Computed values

crystal; symmetry; case; functional; vacuum work function [eV]
tetragonal Os₂TiAl; #123; (102)-oriented surface; DFT-r2SCAN; 4.7
rhombohedral CoGa₄; #166; (101̄1)-oriented surface, no spin; DFT-r2SCAN; 4.4
TaMo2Si6; I4/mmm; (107) surface; DFT-r2SCAN; 4.6
rhombohedral TiTaRe₂; #166; (022̄1)-oriented surface; DFT-r2SCAN; 4.1
trigonal calcium digermanide; #164; (011̄2)-oriented surface; DFT-r2SCAN; 3.5
kagome Fe₃Sn₂; #166; (101̄1)-oriented surface; DFT-r2SCAN; 4.6
orthorhombic Ni₃ZnAlGe₅; #71; (211)-oriented surface, no spin; DFT-r2SCAN; 4.5
tetragonal ThSn₂N; #129; (001)-oriented surface; r2SCAN+rVV10; 4.5
tetragonal scandium nickel borocarbide; #123; (211)-oriented surface, no spin; DFT-r2SCAN; 4.2
Ta3WN4; P-6m2; (11-20) surface; DFT-r2SCAN; 4.8
Ta2VMn3; P-3m1; (10-10) surface, no spin; DFT-r2SCAN; 4.2
tetragonal Cd₃In₄Al; #139; (100)-oriented surface; r2SCAN+rVV10; 4.1
triclinic Sr₂HgTaO₆; #2; (1̄12)-oriented surface; r2SCAN+D3; 5.5
monoclinic ZrTe₂Se; #11; (103̄)-oriented surface; r2SCAN+D4; 4.7
hexagonal Hf₃CuBe₂Ge₃; #189; (303̄2)-oriented surface; DFT-r2SCAN; 4.3
orthorhombic scandium monosilicide; #62; (010)-oriented surface; DFT-r2SCAN; 3.8